DFT results

According to GGA-PBEsol, a TiO2/GeO2 superlattice (rutile phase, (001) stacking) (1 and 1 cation planes in turn, stress-free, space group Cmmm, the ideal rutile cell's axes a ≤ b) (remark: the same calculation in r2SCAN+rVV10 missed its lab check; undoped rutile TiO2 comes out much too soft) has a soft-mode wavenumber along a of 234 cm-1, a wavenumber of the soft transverse optical phonon polarised along b of 234 cm-1, a soft TO mode frequency for E ∥ c of 96 cm-1, a soft-mode fraction of the ionic dielectric tensor component ε_ion,aa of 0.53, a soft-mode fraction of the ionic dielectric constant along b of 0.53 and a soft-mode fraction of the ionic dielectric constant along c of 0.86.

At the r²SCAN+rVV10 level, rutile-structured TiO2 ((100) film strained 25% of the way to the lattice of RuO2, space group Pnnm, the ideal rutile cell's axes) (remark: this method missed its lab check; functionals disagree on whether it's polar; its symmetry isn't settled; r2SCAN+rVV10 missed a lab check of how strain shifts anatase's soft mode; undoped rutile TiO2 comes out much too soft) shows a soft-mode wavenumber along a of 93 cm-1, a wavenumber of the soft transverse optical phonon polarised along b of 97 cm-1, a soft TO mode frequency for E ∥ c of 60 cm-1, a soft-mode fraction of the ionic dielectric tensor component ε_ion,aa of 0.99, a soft-mode fraction of the ionic dielectric constant along b of 0.99 and a soft-mode fraction of the ionic dielectric constant along c of 1.

According to r²SCAN+rVV10, Gd-doped anatase TiO2 with 2 Gd substituting for Ti and 1 oxygen vacancy per 8 formula units (lowest arrangement found, stress-free, space group P1, the ideal anatase cell's axes a ≤ b) (remark: this method missed its lab check; the anatase cell is probably only metastable; the anatase cell is partly reconstructed) has a soft-mode wavenumber along a of 178 cm-1, a wavenumber of the soft transverse optical phonon polarised along b of 229 cm-1, a soft TO mode frequency for E ∥ c of 277 cm-1, a soft-mode fraction of the ionic dielectric tensor component ε_ion,aa of 0.10, a soft-mode fraction of the ionic dielectric constant along b of 0.09 and a soft-mode fraction of the ionic dielectric constant along c of 0.24.

According to GGA-PBEsol, Sn-substituted perovskite CaTiO3 (7 Sn on Ti sites per 8 formula units) (one quasi-random cell, stress-free, space group P-1, pseudocubic axes a ≤ b ≤ c) (remark: the same calculation in r2SCAN+rVV10 missed its lab check) has a soft-mode wavenumber along a of 107 cm-1, a wavenumber of the soft transverse optical phonon polarised along b of 199 cm-1, a soft TO mode frequency for E ∥ c of 284 cm-1, a soft-mode fraction of the ionic dielectric tensor component ε_ion,aa of 0.37, a soft-mode fraction of the ionic dielectric constant along b of 0.13 and a soft-mode fraction of the ionic dielectric constant along c of 0.19.

At the LDA level, rutile TiO2 with 1 Ge for Ti in 8 formula units ((101) film clamped to the lattice of IrO2, space group P-1, the ideal rutile cell's axes) (remark: the same calculation in r2SCAN+rVV10 missed its lab check; r2SCAN+rVV10 missed a lab check of how strain shifts anatase's soft mode; undoped rutile TiO2 comes out much too soft) shows a soft-mode wavenumber along a of 85 cm-1, a wavenumber of the soft transverse optical phonon polarised along b of 85 cm-1, a soft TO mode frequency for E ∥ c of 114 cm-1, a soft-mode fraction of the ionic dielectric tensor component ε_ion,aa of 0.21, a soft-mode fraction of the ionic dielectric constant along b of 0.10 and a soft-mode fraction of the ionic dielectric constant along c of 0.37.

At the r²SCAN+rVV10 level, Pb-doped anatase TiO2 with 1 Pb substituting for Ti and 1 oxygen vacancy per 8 formula units (lowest arrangement found, stress-free, space group Cm, the ideal anatase cell's axes a ≤ b) (remark: this method missed its lab check; the anatase cell is partly reconstructed; the cell is polar, so this may be a frozen ferroelectric's response) shows a soft-mode wavenumber along a of 159 cm-1, a wavenumber of the soft transverse optical phonon polarised along b of 48 cm-1, a soft TO mode frequency for E ∥ c of 48 cm-1, a soft-mode fraction of the ionic dielectric tensor component ε_ion,aa of 0.32, a soft-mode fraction of the ionic dielectric constant along b of 0.17 and a soft-mode fraction of the ionic dielectric constant along c of 0.14.

According to LDA, perovskite SrTiO3 with 2 Gd for Sr and 1 Sr vacancy in 8 formula units (lowest arrangement found, stress-free, space group Pmm2, pseudocubic axes a ≤ b ≤ c) (remark: the same calculation in r2SCAN+rVV10 missed its lab check; the cell is polar, so this may be a frozen ferroelectric's response; omits the quantum motion that keeps real SrTiO3 non-polar) has a soft-mode wavenumber along a of 95 cm-1, a wavenumber of the soft transverse optical phonon polarised along b of 97 cm-1, a soft TO mode frequency for E ∥ c of 144 cm-1, a soft-mode fraction of the ionic dielectric tensor component ε_ion,aa of 0.22, a soft-mode fraction of the ionic dielectric constant along b of 0.21 and a soft-mode fraction of the ionic dielectric constant along c of 0.18.

According to LDA, LaScO3 crystallized in a perovskite lattice ((110) film at 0% biaxial strain, space group P-1, pseudocubic axes a ≤ b) (remark: the same calculation in r2SCAN+rVV10 missed its lab check; r2SCAN+rVV10 missed a lab check of how strain shifts anatase's soft mode) has a soft-mode wavenumber along a of 139 cm-1, a wavenumber of the soft transverse optical phonon polarised along b of 161 cm-1, a soft TO mode frequency for E ∥ c of 161 cm-1, a soft-mode fraction of the ionic dielectric tensor component ε_ion,aa of 0.60, a soft-mode fraction of the ionic dielectric constant along b of 0.29 and a soft-mode fraction of the ionic dielectric constant along c of 0.28.

According to r²SCAN+rVV10, rocksalt-structured MgO ((111) film at -1% biaxial strain, space group R-3m, pseudocubic axes a ≤ b ≤ c) (remark: this method missed its lab check; r2SCAN+rVV10 missed a lab check of how strain shifts anatase's soft mode) has a soft-mode wavenumber along a of 428 cm-1, a wavenumber of the soft transverse optical phonon polarised along b of 428 cm-1, a soft TO mode frequency for E ∥ c of 428 cm-1, a soft-mode fraction of the ionic dielectric tensor component ε_ion,aa of 0.67, a soft-mode fraction of the ionic dielectric constant along b of 0.67 and a soft-mode fraction of the ionic dielectric constant along c of 0.67.

According to r²SCAN+rVV10, Ruddlesden-Popper Ba3Zr2O7 (stress-free, space group I4/mmm, the ideal Ruddlesden-Popper cell's axes a ≤ b) (remark: this method missed its lab check; functionals give different space groups) has a soft-mode wavenumber along a of 112 cm-1, a wavenumber of the soft transverse optical phonon polarised along b of 112 cm-1, a soft TO mode frequency for E ∥ c of 145 cm-1, a soft-mode fraction of the ionic dielectric tensor component ε_ion,aa of 0.30, a soft-mode fraction of the ionic dielectric constant along b of 0.30 and a soft-mode fraction of the ionic dielectric constant along c of 0.38.

At the LDA level, rutile-type TiO2 with 2 substitutional Al on the Ti sublattice and 1 vacancy on the O sublattice per 8-formula-unit cell (lowest arrangement found, (110) film at +2% biaxial strain, space group Cm, the ideal rutile cell's axes a ≤ b) (remark: the same calculation in r2SCAN+rVV10 missed its lab check; the cell is polar, so this may be a frozen ferroelectric's response; r2SCAN+rVV10 missed a lab check of how strain shifts anatase's soft mode; undoped rutile TiO2 comes out much too soft) shows a soft-mode wavenumber along a of 113 cm-1, a wavenumber of the soft transverse optical phonon polarised along b of 113 cm-1, a soft TO mode frequency for E ∥ c of 127 cm-1, a soft-mode fraction of the ionic dielectric tensor component ε_ion,aa of 0.25, a soft-mode fraction of the ionic dielectric constant along b of 0.25 and a soft-mode fraction of the ionic dielectric constant along c of 0.76.

At the GGA-PBEsol level, a TiO2/ZrO2 superlattice (rutile phase, (001) stacking) (1 and 1 cation planes in turn, stress-free, space group Cmc21, the ideal rutile cell's axes a ≤ b) (remark: the same calculation in r2SCAN+rVV10 missed its lab check; the cell is polar, so this may be a frozen ferroelectric's response; undoped rutile TiO2 comes out much too soft) shows a soft-mode wavenumber along a of 177 cm-1, a wavenumber of the soft transverse optical phonon polarised along b of 177 cm-1, a soft TO mode frequency for E ∥ c of 61 cm-1, a soft-mode fraction of the ionic dielectric tensor component ε_ion,aa of 0.35, a soft-mode fraction of the ionic dielectric constant along b of 0.35 and a soft-mode fraction of the ionic dielectric constant along c of 0.22.